Simulation summary

- 6H-SiC (P63mc), started as P63mc: Vashishta (force field) energy per atom referenced to the R3m structure -0.58 meV atom⁻¹